Ti2HfMoC4 in No. 10 was studied in r2SCAN meta-GGA, where its ΔEf equals -0.80 eV/atom.
Within DFT (PBEsol), Sc3RhGa2 in No. 123 is found to have a ΔEf of -0.77 eV/atom.
Within DFT-LDA, fluorite-type SrCl2 is found to have a ΔEf of -2.92 eV/atom. Measurements on SrCl2 (Fm-3m) find a formation enthalpy of -2.862 eV/atom (298 K).
K3H2Cl in No. 164 was studied in DFT (PBEsol), where its ΔEf equals -0.79 eV/atom.